Calculated properties

r²SCAN run on Mn2ZnGa (I4/mmm) finished: largest site-resolved magnetic moment = 3.59 Bohr magnetons, magnetic polarization J = 0.00 T, magnitude of the spin polarization at the Fermi level = 0.00 %, energy by which FM order is favored over the best competing order = -25 meV per magnetic atom